formula  symmetry  system  theory  result  measured
MgNiFe4O8  R3m  -  r²SCAN+U  crystallographic density Dx 4.84 g cm⁻³; energy above the lowest-energy combination of other phases 32 meV atom⁻¹  -
K2NaTlF6  Fm-3m  -  r2SCAN  crystallographic density Dx 4.24 g cm⁻³; energy above the lowest-energy combination of other phases 21 meV atom⁻¹; cohesive energy 3.66 eV atom⁻¹  -
K2IrH5  Fmm2  -  r2SCAN  crystallographic density Dx 3.35 g cm⁻³; cohesive energy 2.84 eV atom⁻¹  -
Na4Cu4Se3S  P-6m2  -  r2SCAN  crystallographic density Dx 4.40 g cm⁻³; energy above the lowest-energy combination of other phases 34 meV atom⁻¹; cohesive energy 3.28 eV atom⁻¹  -
Cr2P2O7  C2/m  -  r2SCAN  crystallographic density Dx 3.58 g cm⁻³; energy above the lowest-energy combination of other phases 91 meV atom⁻¹; cohesive energy 5.30 eV atom⁻¹  -
Mn3Si  Pm-3n  no spin  r2SCAN  crystallographic density Dx 7.54 g cm⁻³; cohesive energy 3.51 eV atom⁻¹; D(EF) 1.60 per eV per atom  Mn3Si (cubic, Fm-3m): density = 6.6 g/cm³
BiCuSBr2  Cmcm  without spin polarization  r²SCAN+rVV10  crystallographic density Dx 6.58 g cm⁻³; cohesive energy 3.07 eV atom⁻¹  -
Hg2TiI6  R-3  -  vdW-DF3-opt2  crystallographic density Dx 6.30 g cm⁻³  -